thallium scandium selenide TlScSe2 (No. 166); HSE06+D3; mean atomic volume 25 Å3/atom
Cu2O (dopant: Li, doping density: 10^19/cm³, growth: 1100 °C at anion share 0.4); HSE06 defect energies in mass-action equilibrium (remark: a lower limit); log10 of the solid solubility limit in atoms/cm³ 21.50
AcPdP (I41md), (110) surface; r2SCAN; specific surface energy 1.1 J/m2
β-HfNI; rev-vdW-DF2; mass density 8.56 g cm⁻³; formation energy with respect to competing phases 26 meV atom⁻¹
Si: the Si(001) surface with 1 P and 2 H added, and 2 Si removed, structure 6c5f7c; our DFT code (PBEsol); energy relative to the starting structure -0.28 eV
barium hafnium nitride BaHfN2 (No. 129); PBEsol; mass density 8.15 g cm⁻³
Lu2NI2F (P-4m2); HSE06; calculated electronic band gap 3.7 eV
rubidium zirconium oxide Rb2ZrO3 (No. 62); r2SCAN; elongation of the equilibrium crystal habit 1.71; ECS flatness 1.01; Wulff area ratio A_{hkl}/A_total for the dominant form 52 %; Wulff-shape surface energy Σγ_hkl A_hkl/ΣA_hkl 0.47 J/m2; energy of formation for a particle 5 nanometres in size -2.587 eV atom⁻¹; particle sphericity from the Wulff construction 0.89
Ru(0001)-supported Ir3Au; VASP (RPBE); minimum exchange energy with the second layer 0.10 eV; deviation of OH above the scaling line 0.20 eV; overpotential for the oxygen reduction reaction 0.885 V; electrode potential for dissolution 1.21 V
Ba5NiPd3Cu intermetallic (No. 36); r2SCAN; mean atomic volume 31 Å3/atom
potassium copper antimonide KCu4Sb2 (No. 166), (0001) face; r2SCAN; specific surface energy 0.4 J/m2
CsInF4 (Cmcm); HSE06; calculated direct band gap 6.81 eV
PbSnF8 (Pmma); r2SCAN+rVV10; mass density 6.49 g cm⁻³; formation energy with respect to competing phases 3 meV atom⁻¹; cohesive energy 3.75 eV atom⁻¹
NaCaSb3O9 (No. 148); PBEsol; Wulff-shape surface energy Σγ_hkl A_hkl/ΣA_hkl 0.55 J/m2; Wulff area ratio A_{hkl}/A_total for the dominant form 56 %; ECS flatness 4.08; elongation of the equilibrium crystal habit 1; particle sphericity from the Wulff construction 0.69; energy of formation for a particle 5 nanometres in size -1.760 eV atom⁻¹
TlBiBrCl5 (No. 12); r2SCAN; electronic dielectric permittivity εel (r2SCAN meta-GGA) 4.94
Ru: the Ru(0001) surface with 1 C, 1 Ru and 3 H added, structure 17a3e7; our DFT code (PBEsol); energy relative to the starting structure -0.74 eV
ordered Rb0.5Na0.5MgH3 (No. 123); HSE06; calculated electronic band gap 3.6 eV
potassium silver yttrium bromide K2AgYBr6 (No. 14); r2SCAN+rVV10; mean atomic volume 31 Å3/atom
sample of CdTe grown at 400 °C (anion share 1) with 10^19.5 Cu and 10^19 S dopant atoms per cubic centimeter; our DFT code (r2SCAN); log10 p (cm^-3) 18.82; log₁₀ of the concentration of compensating charges in cm⁻³ 13.73; dopant supersaturation -0.0846 eV
sodium aluminum titanium oxide NaAlTi2O6 (No. 148); HSE06; calculated electronic band gap 4.9 eV
PbFCl-type CaHCl (P4/nmm), (001) surface; r2SCAN+rVV10; specific surface energy 0.2 J/m2
HfO2: monoclinic HfO2 with 1 Ti added, and 1 Hf and 1 O removed, structure 3d77a7; our DFT code (PBEsol); energy relative to the starting structure -0.57 eV
heavily phosphorus-doped surface layer (1×10²⁰ cm⁻³, initially 20 nm deep) in silicon with 1×10¹⁸ cm⁻³ background boron after 3 s of diffusion at 1000 °C; VASP (r2SCAN) with the Fermi model; anneal-induced dopant drive-in 14.1 nm; resistance per square 481 Ω/sq; junction abruptness 2.00 nm/decade; electrically active impurity concentration at the surface 8.71 10¹⁹ cm⁻³
TlOF (No. 215); r2SCAN; total magnetic moment per atom 0.0 μ_B/atom